DFT results

hexagonal molybdenum tin telluride (MoSnTe$_4$) (space group P-6m2)
functional: rev-vdW-DF2
E$_f$: -0.1 eV atom⁻¹